Relaxed structures from a DFT study of these cases:
- an O vacancy with 2 Y in place of 2 Hf beside it near the interface of monoclinic HfO2(001) on amorphous SiO2
- an O vacancy near the interface of monoclinic HfO2(001) on amorphous SiO2

They can include metastable forms and reference structures, such as a clean host or a free molecule. Learned potentials proposed many of the starting structures, and made any amorphous part.

A periodic cell (Hf48O177Si39Y2, charge +1, net moment 1 μB), relaxed in r2SCAN:
266
Lattice="11.4649 0 0 0.1224 11.5557 0 0 0 26.6217" pbc="T T T"
O 0.529 4.043 0.043
O 10.492 1.8 0.107
O 2.881 8.596 0.069
O 7.946 8.814 0.115
O 3.451 11.287 0.081
O 1.146 6.707 0.154
O 6.199 4.125 0.327
O 2.799 2.264 0.516
O 9.656 5.271 0.51
O 0.6 9.289 0.488
O 7.453 0.219 0.646
O 5.46 6.992 0.75
Hf 5.676 11.37 0.729
Hf 3.553 6.748 0.958
Hf 10.014 8.981 0.968
Hf 0.795 2.197 1.209
Hf 7.81 4.443 1.261
Hf 9.138 0.738 1.403
Hf 4.765 3.153 1.391
Hf 2.428 10.061 1.529
Hf 0.157 5.552 1.559
Hf 6.852 7.933 1.669
O 1.214 0.275 1.766
O 8.349 2.64 1.841
O 3.662 4.859 1.758
O 5.911 9.681 1.91
O 10.656 7.316 1.991
O 5.515 1.414 2.385
O 10.163 10.648 2.401
O 0.95 3.742 2.529
O 7.781 6.124 2.465
O 3.33 8.332 2.556
O 10.846 1.708 2.733
O 8.646 8.626 2.724
O 3.916 10.938 2.742
O 1.731 6.246 2.776
O 6.346 3.972 2.86
O 3.58 2.809 3.234
O 10.347 5.065 3.206
O 8.175 0.506 3.301
O 1.285 9.697 3.26
O 5.921 7.526 3.497
Hf 0.37 11.518 3.641
Hf 7.196 2.245 3.713
Hf 2.662 4.577 3.675
Hf 9.531 6.926 3.702
Hf 4.886 9.308 3.736
Hf 4.028 1.011 4.026
Hf 10.898 3.311 4.136
Hf 1.82 7.896 4.109
Hf 8.714 10.25 4.098
Hf 6.364 5.644 4.179
O 1.99 0.738 4.397
O 8.905 2.965 4.547
O 4.369 5.324 4.486
O 11.276 7.514 4.542
O 6.706 9.976 4.472
O 10.595 10.498 5.042
O 5.921 1.258 5.064
O 1.349 3.584 5.084
O 8.265 5.876 5.119
O 3.701 8.19 5.152
O 11.191 1.414 5.318
O 4.422 10.677 5.335
O 2.11 6.031 5.389
O 8.994 8.333 5.37
O 6.669 3.726 5.46
O 3.659 2.005 5.914
O 10.541 4.355 5.929
O 1.42 8.93 5.906
O 8.337 11.248 5.956
O 5.998 6.546 6.056
Hf 1.645 1.681 6.253
Hf 10.905 8.581 6.318
Hf 6.34 10.903 6.3
Hf 8.548 3.993 6.385
Hf 3.977 6.299 6.364
Hf 9.969 0.368 6.718
Hf 5.38 2.676 6.746
Hf 0.818 5.021 6.747
Hf 3.171 9.595 6.723
Hf 7.748 7.282 6.776
O 2.218 11.393 7.026
O 6.755 9.049 7.098
O 9.069 2.203 7.226
O 4.457 4.486 7.159
O 11.377 6.816 7.205
O 10.944 10.227 7.629
O 6.31 0.983 7.71
O 1.718 3.316 7.688
O 8.617 5.603 7.768
O 4.059 7.892 7.774
O 0.174 1.235 7.887
O 4.851 10.468 7.921
O 2.492 5.87 8.033
O 9.397 8.131 8.017
O 7.115 3.548 8.145
O 11.151 4.646 8.544
O 2.083 9.242 8.497
O 8.914 0.029 8.583
O 4.354 2.367 8.563
O 6.701 6.956 8.709
Hf 1.183 11.059 8.85
Hf 5.716 8.739 8.934
Hf 8.031 1.82 9.006
Hf 3.412 4.168 8.965
Hf 10.269 6.457 9.024
Hf 4.825 0.523 9.277
Hf 0.299 2.86 9.292
Hf 2.54 7.498 9.436
Hf 9.435 9.739 9.351
Hf 7.165 5.163 9.509
O 2.861 0.155 9.668
O 7.416 9.508 9.685
O 5.148 4.817 9.935
O 0.544 7.111 9.897
O 9.781 2.182 10.03
O 11.331 10.082 10.17
O 2.173 3.12 10.257
O 6.707 0.754 10.36
O 0.693 1.017 10.366
O 9.002 5.478 10.408
O 4.455 7.684 10.439
O 5.18 10.188 10.512
O 2.876 5.57 10.622
O 9.705 7.949 10.723
O 7.407 3.211 10.823
O 4.459 1.577 11.1
O 11.464 3.944 11.055
O 2.123 8.839 11.094
O 8.984 10.674 11.215
Y 10.504 0.383 11.549
Hf 2.413 1.221 11.457
O 6.741 6.051 11.55
Hf 4.753 5.905 11.623
Hf 0.126 8.293 11.613
Hf 7.069 10.357 11.601
Y 9.46 3.694 11.744
Hf 6.189 2.042 11.904
Hf 3.842 9.495 11.884
Hf 1.597 4.612 12.026
O 7.274 8.609 12.294
Hf 8.429 7.026 12.354
O 2.985 11.148 12.373
O 1.448 6.816 12.453
O 5.187 3.815 12.626
O 10.749 9.911 12.675
O 2.641 2.917 12.807
O 0.635 0.839 13.034
O 7.465 0.638 13.119
O 10.509 7.111 13.111
O 3.892 7.887 13.136
O 5.463 10.594 13.111
O 9.617 1.916 13.182
O 9.098 5.106 13.309
O 3.32 5.48 13.303
O 0.259 4.716 13.51
Si 4.058 3.106 13.582
Si 2.632 6.952 13.553
O 4.845 1.602 13.667
Si 10.502 5.669 13.956
Si 8.709 1.035 14.139
O 1.143 9.926 14.075
Si 4.932 0.047 14.301
Si 0.547 11.463 14.287
O 8.13 7.233 14.357
O 10.243 11.391 14.796
O 1.899 7.496 14.921
O 3.664 11.172 14.968
O 3.815 3.497 15.087
Si 1.237 8.899 15.379
O 5.956 0.2 15.537
O 8.142 1.533 15.561
O 10.509 5.609 15.573
O 1.14 0.387 15.664
O 8.581 9.471 15.709
Si 8.114 7.87 15.796
O 11.145 8.969 15.829
Si 10.008 10.113 15.994
Si 2.624 11.173 16.192
Si 6.72 1.332 16.397
O 6.643 7.831 16.438
O 5.91 2.739 16.474
Si 4.512 3.587 16.532
O 2.177 9.633 16.477
O 4.698 5.163 16.802
O 9.042 7.171 16.954
Si 10.261 6.118 17.085
O 10.157 10.804 17.422
O 3.166 0.327 17.453
O 3.433 2.968 17.548
O 0.133 6.887 17.593
O 4.463 7.727 17.684
Si 5.98 8.307 17.819
O 6.971 0.791 17.889
Si 4.113 6.159 17.949
O 6.23 9.89 17.924
O 2.528 6.008 18.082
O 10.01 4.936 18.207
Si 2.979 1.659 18.366
O 1.426 1.711 18.757
Si 1.191 6.567 18.776
Si 6.927 11.025 18.842
Si 10.021 10.758 19.053
O 6.572 7.675 19.198
O 4.865 5.673 19.292
O 8.428 10.666 19.371
O 10.606 0.537 19.607
O 3.982 1.576 19.602
O 1.479 7.914 19.601
Si 10.679 4.577 19.68
O 10.819 9.496 19.69
O 0.581 5.44 19.757
Si 0.311 1.609 19.931
O 11.028 3.028 19.934
Si 6.058 6.421 20.081
O 5.888 11.226 20.061
O 7.298 5.433 20.32
Si 0.756 9.087 20.427
O 1.779 10.351 20.459
Si 4.783 0.764 20.738
O 9.738 4.972 20.927
O 1.107 1.179 21.3
O 5.827 1.765 21.437
O 5.417 6.832 21.517
Si 8.269 5.045 21.556
O 3.605 0.135 21.683
Si 2.12 11.401 21.664
O 5.206 4.205 22.009
O 0.505 8.617 21.963
O 7.739 3.608 22.151
Si 6.237 3.008 22.365
Si 5.002 5.703 22.603
O 8.227 6.223 22.686
O 3.506 5.809 23.132
O 1.619 10.701 23.059
Si 0.697 9.37 23.389
O 6.056 2.425 23.875
O 5.965 5.831 23.896
O 10.708 9.761 23.949
Si 7.358 6.608 24.015
O 10.127 0.661 24.328
O 7.079 8.168 24.275
O 11.201 2.951 24.41
O 1.709 4.591 24.359
O 1.326 8.422 24.547
O 8.236 10.421 24.523
O 3.539 1.395 24.588
Si 3.207 5.117 24.576
O 10.714 5.476 24.738
Si 9.774 10.741 24.81
Si 4.822 2.387 24.901
O 4.163 3.852 24.937
Si 0.318 4.317 25.054
Si 11.084 1.578 25.205
O 8.143 6.014 25.305
Si 7.249 9.404 25.322
O 1.13 1.058 25.672
O 3.428 6.157 25.733
Si 9.69 6.192 25.761
O 5.915 10.171 25.759
Si 2.767 1.063 25.976
O 10.142 7.702 25.99
Si 1.379 8.193 26.151
O 5.237 1.795 26.374
O 9.966 10.738 26.427

A periodic cell (Hf48O177Si39Y2, charge +1, net moment 1 μB), relaxed in r2SCAN:
266
Lattice="11.4649 0 0 0.1224 11.5557 0 0 0 26.6217" pbc="T T T"
O 10.56 1.748 0.135
O 0.569 3.998 0.062
O 1.188 6.672 0.149
O 2.946 8.545 0.086
O 8.006 8.768 0.116
O 3.519 11.252 0.096
O 6.31 4.082 0.331
O 2.884 2.23 0.534
O 9.698 5.249 0.472
O 0.673 9.257 0.513
O 7.526 0.17 0.679
O 5.529 6.954 0.769
Hf 5.749 11.332 0.761
Hf 3.623 6.707 0.994
Hf 10.088 8.935 0.979
Hf 0.875 2.154 1.221
Hf 7.913 4.391 1.279
Hf 9.219 0.68 1.43
Hf 4.871 3.114 1.393
Hf 2.517 10.023 1.543
Hf 0.235 5.514 1.554
Hf 6.937 7.884 1.676
O 1.305 0.235 1.784
O 3.771 4.809 1.773
O 8.442 2.586 1.857
O 6.014 9.639 1.934
O 10.736 7.27 1.993
O 5.615 1.379 2.399
O 10.263 10.599 2.436
O 1.05 3.705 2.534
O 7.874 6.082 2.477
O 3.432 8.305 2.572
O 1.841 6.216 2.746
O 8.735 8.583 2.733
O 10.943 1.663 2.752
O 4.024 10.906 2.752
O 6.443 3.929 2.865
O 10.434 5.019 3.195
O 8.271 0.457 3.331
O 3.693 2.77 3.257
O 1.393 9.664 3.284
O 6.021 7.487 3.512
Hf 7.298 2.205 3.723
Hf 2.769 4.539 3.669
Hf 9.632 6.887 3.71
Hf 0.477 11.481 3.663
Hf 4.997 9.271 3.751
Hf 4.136 0.975 4.047
Hf 11.006 3.271 4.137
Hf 1.927 7.853 4.115
Hf 8.829 10.2 4.121
Hf 6.478 5.602 4.183
O 2.103 0.703 4.407
O 9.012 2.928 4.539
O 4.481 5.292 4.479
O 11.381 7.491 4.536
O 6.821 9.924 4.501
O 6.042 1.21 5.093
O 1.465 3.537 5.082
O 8.379 5.832 5.125
O 10.717 10.453 5.082
O 3.812 8.149 5.156
O 11.304 1.373 5.339
O 6.779 3.681 5.447
O 2.219 5.988 5.362
O 9.108 8.293 5.378
O 4.545 10.635 5.366
O 10.654 4.311 5.914
O 1.543 8.872 5.929
O 3.781 1.943 5.95
O 8.461 11.194 5.982
O 6.121 6.51 6.066
Hf 1.764 1.648 6.271
Hf 4.097 6.258 6.345
Hf 11.021 8.538 6.329
Hf 6.469 10.856 6.323
Hf 8.662 3.95 6.371
Hf 10.091 0.325 6.739
Hf 0.943 4.96 6.732
Hf 3.295 9.554 6.729
Hf 5.518 2.631 6.763
Hf 7.867 7.251 6.791
O 2.313 11.341 7.024
O 4.581 4.427 7.129
O 6.906 9.026 7.143
O 9.178 2.143 7.19
O 11.47 6.75 7.161
O 1.834 3.268 7.679
O 11.095 10.189 7.697
O 6.459 0.924 7.754
O 8.741 5.563 7.765
O 4.215 7.863 7.756
O 0.299 1.186 7.921
O 2.642 5.816 7.981
O 9.545 8.125 8.024
O 5.005 10.42 7.992
O 7.237 3.509 8.098
O 11.251 4.582 8.498
O 2.232 9.226 8.498
O 4.546 2.34 8.617
O 9.172 11.543 8.619
O 6.872 6.949 8.716
Hf 3.562 4.143 8.946
Hf 1.319 11.031 8.851
Hf 8.19 1.81 9.01
Hf 10.368 6.375 8.98
Hf 5.877 8.697 8.99
Hf 5.056 0.481 9.313
Hf 0.348 2.829 9.308
Hf 2.731 7.447 9.376
Hf 9.649 9.728 9.394
O 3.035 0.21 9.549
Hf 7.278 5.103 9.511
O 0.718 6.914 9.783
O 7.623 9.451 9.787
O 9.872 2.336 9.915
O 5.259 4.822 9.892
O 2.274 3.102 10.221
O 0.105 9.86 10.234
O 4.636 7.649 10.348
O 9.114 5.447 10.45
O 6.954 0.742 10.497
O 0.743 0.964 10.475
O 3.013 5.524 10.625
O 7.524 3.271 10.737
O 9.83 7.869 10.679
O 5.348 10.212 10.683
O 2.302 8.622 11.013
O 4.661 1.487 11.142
O 0.098 3.923 11.066
Hf 2.658 1.301 11.247
O 9.34 10.703 11.346
O 6.812 6.015 11.503
Hf 0.304 7.983 11.494
Hf 4.808 5.96 11.648
Hf 7.405 10.411 11.626
Hf 6.386 2.225 11.937
Y 9.669 3.317 11.939
Hf 3.833 9.597 11.92
Hf 1.693 4.556 12.037
Y 11.418 11.211 11.985
O 2.497 11.112 12.123
Hf 8.598 6.794 12.154
O 7.512 8.528 12.288
O 1.517 6.62 12.431
O 5.225 3.892 12.602
O 2.749 2.869 12.77
O 4.013 7.777 12.905
O 10.549 6.947 13.035
O 0.6 9.21 13.004
O 8.079 2.056 13.19
O 10.78 1.724 13.332
O 9.148 4.986 13.269
O 3.381 5.494 13.386
O 0.31 4.563 13.527
Si 2.691 7.005 13.519
O 4.751 10.565 13.495
O 7.441 11.272 13.493
Si 4.133 3.154 13.594
O 5.024 1.704 13.694
Si 10.566 5.543 13.919
O 0.548 11.149 14.083
O 7.972 7.268 14.167
Si 8.084 0.855 14.305
Si 4.488 0.281 14.445
Si 11.134 0.877 14.634
O 1.954 7.929 14.635
Si 0.981 9.377 14.627
O 2.955 0.695 14.769
O 9.577 0.125 15.003
O 3.795 3.517 15.085
O 10.977 9.205 15.392
O 10.529 5.558 15.529
O 7.551 1.459 15.683
Si 7.913 7.852 15.678
O 8.4 9.427 15.694
O 5.295 0.253 15.847
O 1.901 10.142 15.788
O 0.583 1.171 15.933
Si 1.967 0.186 15.955
Si 9.806 10.13 15.959
O 6.444 7.832 16.324
Si 6.24 1.315 16.635
Si 4.252 3.663 16.616
O 8.809 7 16.732
O 5.597 2.783 16.814
O 4.47 5.241 16.823
Si 10.103 6.065 17
O 2.708 0.454 17.35
O 10.025 10.617 17.457
O 3.072 3.095 17.552
O 11.276 6.985 17.627
O 4.277 7.798 17.642
Si 5.82 8.289 17.747
O 2.27 6.132 17.943
Si 3.859 6.255 17.931
O 6.13 9.847 17.944
O 6.679 0.77 18.073
O 9.868 4.85 18.083
Si 2.739 1.725 18.348
Si 0.95 6.614 18.718
Si 6.742 10.955 18.944
O 1.272 1.824 18.955
O 6.422 7.58 19.086
Si 9.858 10.702 19.089
O 4.536 5.77 19.32
O 3.914 1.494 19.409
O 8.267 10.633 19.418
O 10.433 0.521 19.547
Si 10.505 4.553 19.585
O 0.424 5.391 19.638
O 1.283 7.911 19.601
O 10.636 9.484 19.819
Si 0.075 1.612 20.004
O 10.75 3.012 19.981
Si 5.847 6.399 20.033
O 7.05 5.355 20.234
O 5.694 11.11 20.168
Si 0.611 9.077 20.474
O 1.611 10.359 20.477
Si 4.612 0.769 20.671
O 9.549 5.078 20.763
O 5.654 1.805 21.328
O 0.798 1.136 21.398
Si 8.101 5.041 21.43
O 5.328 6.843 21.51
O 3.385 0.27 21.625
Si 1.929 11.424 21.676
O 7.659 3.576 22.032
O 0.462 8.568 22.009
O 5.147 4.224 22.053
Si 6.159 2.985 22.295
Si 4.966 5.731 22.633
O 8.102 6.219 22.558
O 1.554 10.683 23.087
O 3.483 5.813 23.2
Si 0.682 9.325 23.426
O 6.066 2.345 23.793
O 5.944 5.887 23.913
Si 7.37 6.612 23.96
O 10.692 9.679 24.006
O 7.143 8.175 24.256
O 10.201 0.606 24.351
O 11.205 2.916 24.438
O 1.79 4.443 24.404
O 3.595 1.355 24.599
Si 3.258 5.047 24.62
O 1.37 8.402 24.568
O 8.257 10.441 24.571
O 10.823 5.466 24.733
Si 9.804 10.709 24.849
Si 4.891 2.332 24.888
O 4.266 3.812 24.946
Si 0.37 4.265 25.07
Si 11.14 1.537 25.229
O 8.238 5.996 25.182
Si 7.294 9.379 25.338
O 1.198 1.046 25.695
Si 9.754 6.17 25.721
O 3.462 6.067 25.796
O 5.954 10.124 25.796
Si 2.838 1.03 25.994
O 10.203 7.675 25.998
Si 1.44 8.159 26.168
O 5.327 1.752 26.363
O 10.02 10.703 26.464

A periodic cell (Hf48O177Si39Y2, charge +2), relaxed in r2SCAN:
266
Lattice="11.4649 0 0 0.1224 11.5557 0 0 0 26.6217" pbc="T T T"
O 10.492 1.811 0.132
O 0.519 4.067 0.064
O 1.098 6.738 0.142
O 2.864 8.604 0.1
O 7.943 8.809 0.137
O 3.458 11.312 0.094
O 6.208 4.135 0.341
O 2.804 2.282 0.534
O 9.633 5.287 0.514
O 0.58 9.31 0.474
O 7.446 0.239 0.663
O 5.417 6.997 0.784
Hf 5.651 11.383 0.758
Hf 10 8.986 1.004
Hf 3.512 6.769 1.062
Hf 0.794 2.21 1.229
Hf 7.813 4.449 1.297
Hf 9.152 0.747 1.432
Hf 4.758 3.16 1.403
Hf 0.131 5.554 1.585
Hf 2.418 10.082 1.554
Hf 6.835 7.935 1.696
O 1.211 0.289 1.784
O 3.676 4.864 1.793
O 8.337 2.637 1.851
O 5.91 9.693 1.932
O 10.654 7.329 2.017
O 5.506 1.416 2.38
O 10.155 10.649 2.421
O 0.938 3.756 2.548
O 7.769 6.132 2.492
O 3.321 8.35 2.587
O 10.834 1.715 2.743
O 1.748 6.262 2.76
O 8.63 8.626 2.752
O 3.912 10.944 2.76
O 6.342 3.974 2.881
O 3.576 2.812 3.247
O 10.328 5.072 3.212
O 8.162 0.508 3.315
O 1.266 9.702 3.264
O 5.899 7.529 3.511
Hf 7.189 2.252 3.745
Hf 2.659 4.582 3.701
Hf 9.521 6.936 3.743
Hf 0.358 11.529 3.667
Hf 4.879 9.32 3.774
Hf 4.016 1.02 4.056
Hf 1.805 7.909 4.145
Hf 8.7 10.258 4.132
Hf 10.888 3.317 4.164
Hf 6.36 5.646 4.217
O 1.982 0.736 4.417
O 4.364 5.33 4.514
O 6.697 9.959 4.513
O 8.893 2.979 4.562
O 11.269 7.511 4.576
O 5.91 1.268 5.076
O 1.341 3.597 5.094
O 10.582 10.512 5.061
O 8.26 5.889 5.151
O 3.69 8.204 5.181
O 11.177 1.428 5.316
O 2.102 6.047 5.398
O 8.994 8.343 5.412
O 4.42 10.687 5.37
O 6.661 3.737 5.482
O 3.647 2.02 5.926
O 10.532 4.373 5.944
O 1.408 8.96 5.916
O 8.316 11.266 5.966
O 5.995 6.573 6.082
Hf 1.631 1.694 6.274
Hf 6.331 10.903 6.348
Hf 8.537 4.01 6.421
Hf 3.97 6.311 6.392
Hf 10.896 8.6 6.361
Hf 9.948 0.387 6.738
Hf 5.372 2.676 6.774
Hf 0.808 5.044 6.771
Hf 7.745 7.295 6.838
Hf 3.16 9.606 6.765
O 2.225 11.411 7.057
O 9.048 2.213 7.237
O 4.455 4.493 7.176
O 6.781 9.077 7.175
O 11.389 6.851 7.253
O 6.279 0.983 7.727
O 1.691 3.333 7.691
O 10.931 10.251 7.65
O 8.615 5.612 7.814
O 4.061 7.898 7.807
O 0.152 1.249 7.856
O 2.492 5.877 8.045
O 4.842 10.454 7.977
O 9.399 8.152 8.087
O 7.099 3.555 8.162
O 2.057 9.237 8.511
O 8.881 0.033 8.597
O 4.327 2.36 8.584
O 11.135 4.686 8.555
O 6.692 6.964 8.74
Hf 1.148 11.066 8.86
Hf 8.012 1.832 9.043
Hf 3.417 4.182 8.977
Hf 5.696 8.74 9.009
Hf 10.295 6.496 9.084
Hf 4.796 0.517 9.323
Hf 0.235 2.871 9.279
Hf 9.434 9.779 9.435
Hf 7.158 5.165 9.547
Hf 2.556 7.509 9.467
O 2.833 0.125 9.711
O 7.409 9.467 9.807
O 5.146 4.81 9.948
O 9.751 2.248 10.009
O 0.569 7.115 9.979
O 2.143 3.128 10.247
O 11.336 10.047 10.195
O 0.622 1.031 10.298
O 6.683 0.756 10.369
O 8.998 5.546 10.484
O 4.473 7.683 10.473
O 2.884 5.578 10.642
O 5.144 10.169 10.616
O 7.406 3.234 10.843
O 9.744 8.004 10.809
O 11.445 3.943 11.043
O 4.441 1.547 11.135
O 2.202 8.816 11.111
O 8.992 10.728 11.279
Hf 2.362 1.319 11.386
O 6.729 6.083 11.551
Y 10.561 0.382 11.719
Hf 4.746 5.88 11.692
Hf 0.202 8.355 11.697
Hf 7.075 10.434 11.665
Y 9.469 3.673 11.806
Hf 6.167 2.074 11.937
Hf 1.593 4.619 12.009
Hf 3.879 9.375 12.042
Hf 8.458 7.011 12.278
O 7.354 8.652 12.383
O 1.481 6.812 12.546
O 2.885 11.106 12.471
O 5.204 3.83 12.676
O 0.163 10.17 12.744
O 0.914 0.943 12.815
O 2.657 2.962 12.761
O 7.349 0.727 13.086
O 9.56 1.881 13.149
O 4.043 7.605 13.081
O 10.503 7.183 13.163
O 5.453 10.584 13.16
O 9.089 5.176 13.349
O 3.282 5.335 13.329
O 0.186 4.707 13.441
Si 1.47 10.97 13.433
Si 4.027 3.145 13.616
Si 2.686 6.833 13.647
O 4.784 1.609 13.692
O 2.104 9.355 13.886
Si 10.521 5.719 13.969
Si 8.643 1.006 14.16
O 7.97 7.151 14.318
Si 5.019 0.081 14.363
O 9.635 11.236 14.63
O 1.389 11.492 15.016
O 3.767 3.479 15.132
O 2.052 7.213 15.108
O 3.891 11.063 15.152
Si 1.489 8.753 15.295
O 11.348 9.071 15.346
O 6.114 0.299 15.513
O 8.122 1.805 15.481
O 10.616 5.597 15.569
Si 10.087 10.064 15.733
Si 8.056 7.698 15.837
O 8.775 9.141 15.819
Si 2.565 11.076 16.059
Si 6.788 1.489 16.385
O 6.588 7.855 16.45
O 5.904 2.847 16.499
O 2.203 9.549 16.52
Si 4.495 3.662 16.557
O 4.644 5.253 16.774
O 8.821 6.732 16.902
Si 10.212 5.937 17.102
O 10.369 10.694 17.198
O 2.671 0.512 17.265
O 3.467 3.058 17.625
O 4.379 7.82 17.634
O 11.402 6.87 17.696
Si 5.893 8.406 17.795
O 7.026 0.892 17.862
Si 4.014 6.252 17.899
O 6.181 9.99 17.855
O 2.426 6.059 17.99
O 10.041 4.701 18.162
Si 2.891 1.721 18.303
Si 7.003 11.077 18.749
Si 1.099 6.505 18.782
Si 10.135 10.72 18.817
O 1.445 2.025 18.903
O 8.531 10.646 19.109
O 6.448 7.802 19.205
O 4.734 5.801 19.277
O 10.72 0.503 19.376
O 4 1.275 19.359
O 10.861 9.482 19.586
Si 10.638 4.468 19.692
O 0.565 5.299 19.72
O 1.422 7.799 19.668
Si 0.292 1.602 19.948
O 10.88 2.94 20.133
Si 5.94 6.529 20.065
O 6.083 11.258 20.076
O 7.185 5.537 20.277
Si 0.736 9.05 20.401
O 1.825 10.256 20.435
Si 4.808 0.711 20.624
O 9.644 5.031 20.832
O 1.072 1.065 21.289
O 5.68 1.876 21.309
Si 8.181 5.102 21.475
O 5.33 6.908 21.528
O 3.637 0.1 21.601
Si 2.156 11.332 21.615
O 5.095 4.278 22.009
O 0.424 8.645 21.953
O 7.632 3.666 22.056
Si 6.133 3.063 22.279
Si 4.945 5.774 22.613
O 8.184 6.253 22.64
O 1.684 10.655 23.038
O 3.474 5.899 23.218
Si 0.709 9.372 23.371
O 5.993 2.443 23.79
O 5.939 5.869 23.89
Si 7.345 6.624 23.983
O 10.751 9.786 24.003
O 7.07 8.181 24.287
O 10.115 0.677 24.357
O 11.168 2.971 24.436
O 1.707 4.559 24.377
O 1.338 8.414 24.534
O 8.25 10.414 24.539
O 3.525 1.433 24.599
Si 3.184 5.125 24.611
O 10.727 5.506 24.752
Si 9.782 10.751 24.827
Si 4.821 2.414 24.881
O 4.175 3.891 24.975
Si 0.306 4.328 25.071
Si 11.075 1.595 25.225
O 8.144 6.025 25.267
Si 7.258 9.404 25.334
O 1.126 1.084 25.692
O 3.319 6.132 25.83
Si 9.673 6.199 25.757
O 5.935 10.191 25.788
Si 2.764 1.088 25.987
O 10.12 7.713 26.01
Si 1.374 8.221 26.135
O 5.255 1.822 26.358
O 9.938 10.751 26.458
